Simulation summary

Task: estimate the r²SCAN result for Pd2CuSn (P4/mmm, no. 123).
Answer: reflectance at 450 nm 53 %, reflectance at 550 nm 59 %, reflectance at 633 nm 61 % and reflectance at 650 nm 61 %

Task: estimate the r2SCAN+rVV10 result for La3MgBi5 (P6_3/mcm, no. 193).
Answer: reflectance at 450 nm 50 %, reflectance at 550 nm 50 %, reflectance at 633 nm 50 % and reflectance at 650 nm 50 %